Computed values

According to DFT-r2SCAN, PdBeS<sub>2</sub> in P4<sub>2</sub>/mmc has a Debye average elastic wave velocity (v<sub>m</sub>) of 3.09 km s⁻¹, a longitudinal sound velocity along the fastest direction of 6.50 km s⁻¹, a minimum sound velocity over all directions of 2.38 km s⁻¹, a longitudinal acoustic impedance of the polycrystalline aggregate of 26.0 MRayl and a Cahill's glass limit of the phonon thermal conductivity at 300 K of 0.86 W/(m K).

According to DFT-r2SCAN, Al<sub>2</sub>K<sub>2</sub>Sb<sub>2</sub>O<sub>7</sub> in R-3m has a Debye average elastic wave velocity (v<sub>m</sub>) of 2.61 km s⁻¹, a longitudinal sound velocity along the fastest direction of 6.24 km s⁻¹, a minimum sound velocity over all directions of 1.56 km s⁻¹, a longitudinal acoustic impedance of the polycrystalline aggregate of 16.7 MRayl and a Cahill's glass limit of the phonon thermal conductivity at 300 K of 0.74 W/(m K).

According to DFT-r2SCAN, Nb<sub>3</sub>YO<sub>6</sub> in P-62m has a Debye average elastic wave velocity (v<sub>m</sub>) of 4.50 km s⁻¹, a longitudinal sound velocity along the fastest direction of 8.04 km s⁻¹, a minimum sound velocity over all directions of 3.28 km s⁻¹, a longitudinal acoustic impedance of the polycrystalline aggregate of 43.1 MRayl and a Cahill's glass limit of the phonon thermal conductivity at 300 K of 1.26 W/(m K).

According to DFT-r2SCAN, β-PtO<sub>2</sub> has a Debye average elastic wave velocity (v<sub>m</sub>) of 3.18 km s⁻¹, a longitudinal sound velocity along the fastest direction of 6.46 km s⁻¹, a minimum sound velocity over all directions of 1.84 km s⁻¹, a longitudinal acoustic impedance of the polycrystalline aggregate of 65.8 MRayl and a Cahill's glass limit of the phonon thermal conductivity at 300 K of 1.12 W/(m K).

According to r2SCAN+rVV10, BaTe<sub>3</sub> in P-42<sub>1</sub>m has a Debye average elastic wave velocity (v<sub>m</sub>) of 1.97 km s⁻¹, a longitudinal sound velocity along the fastest direction of 3.35 km s⁻¹, a minimum sound velocity over all directions of 1.25 km s⁻¹, a longitudinal acoustic impedance of the polycrystalline aggregate of 18.6 MRayl and a Cahill's glass limit of the phonon thermal conductivity at 300 K of 0.34 W/(m K).

According to DFT-r2SCAN, FePS in P2<sub>1</sub>/c has a Debye average elastic wave velocity (v<sub>m</sub>) of 5.96 km s⁻¹, a longitudinal sound velocity along the fastest direction of 9.33 km s⁻¹, a minimum sound velocity over all directions of 4.69 km s⁻¹, a longitudinal acoustic impedance of the polycrystalline aggregate of 43.3 MRayl and a Cahill's glass limit of the phonon thermal conductivity at 300 K of 1.43 W/(m K).

At the DFT-r2SCAN level, CsZn2(BO3)F2 in R32, No. 155 shows a Debye average elastic wave velocity (v<sub>m</sub>) of 1.98 km s⁻¹, a longitudinal sound velocity along the fastest direction of 5.51 km s⁻¹, a minimum sound velocity over all directions of 1.39 km s⁻¹, a longitudinal acoustic impedance of the polycrystalline aggregate of 14.1 MRayl and a Cahill's glass limit of the phonon thermal conductivity at 300 K of 0.61 W/(m K).

At the r2SCAN+rVV10 level, Pt<sub>2</sub>PdS<sub>6</sub> in P3m1 shows a Debye average elastic wave velocity (v<sub>m</sub>) of 2.08 km s⁻¹, a longitudinal sound velocity along the fastest direction of 5.20 km s⁻¹, a minimum sound velocity over all directions of 1.56 km s⁻¹, a longitudinal acoustic impedance of the polycrystalline aggregate of 24.3 MRayl and a Cahill's glass limit of the phonon thermal conductivity at 300 K of 0.58 W/(m K).

At the DFT-r2SCAN level, MgCa<sub>3</sub>Li<sub>8</sub>F<sub>16</sub> in P4/nmm shows a Debye average elastic wave velocity (v<sub>m</sub>) of 4.28 km s⁻¹, a longitudinal sound velocity along the fastest direction of 7.72 km s⁻¹, a minimum sound velocity over all directions of 3.60 km s⁻¹, a longitudinal acoustic impedance of the polycrystalline aggregate of 19.8 MRayl and a Cahill's glass limit of the phonon thermal conductivity at 300 K of 1.37 W/(m K).

At the DFT-r2SCAN level, ZrNaCsF<sub>6</sub> in F-43m shows a Debye average elastic wave velocity (v<sub>m</sub>) of 2.24 km s⁻¹, a longitudinal sound velocity along the fastest direction of 3.72 km s⁻¹, a minimum sound velocity over all directions of 2.00 km s⁻¹, a longitudinal acoustic impedance of the polycrystalline aggregate of 13.2 MRayl and a Cahill's glass limit of the phonon thermal conductivity at 300 K of 0.58 W/(m K).

According to DFT-r2SCAN, Nb<sub>2</sub>CaO<sub>4</sub> in Pbcm has a Debye average elastic wave velocity (v<sub>m</sub>) of 3.95 km s⁻¹, a longitudinal sound velocity along the fastest direction of 8.32 km s⁻¹, a minimum sound velocity over all directions of 2.00 km s⁻¹, a longitudinal acoustic impedance of the polycrystalline aggregate of 37.6 MRayl and a Cahill's glass limit of the phonon thermal conductivity at 300 K of 1.20 W/(m K).

According to DFT-r2SCAN, WDyB<sub>4</sub> in Pbam has a Debye average elastic wave velocity (v<sub>m</sub>) of 4.96 km s⁻¹, a longitudinal sound velocity along the fastest direction of 7.18 km s⁻¹, a minimum sound velocity over all directions of 4.21 km s⁻¹, a longitudinal acoustic impedance of the polycrystalline aggregate of 72.2 MRayl and a Cahill's glass limit of the phonon thermal conductivity at 300 K of 1.44 W/(m K).